First-principles data

Calculations on an yttrium–nitrogen defect pair (YHf–NO) in monoclinic HfO2 (charge +3, spin 1/2, on the O site with 3 Hf at a mean 2.08 Å, about C1 symmetry, nucleus: Hf with 7 O at 2.03 to 2.31 Å, 3.08 Å from the atom with the most spin) with PBEsol on HSE06 geometries (remark: the isotropic part lacks core polarization) yield an isotropic hyperfine coupling constant of ¹⁷⁷Hf of 25.7 MHz and a ¹⁷⁷Hf anisotropic hyperfine parameter b (A∥ = a + 2b) of 2.38 MHz.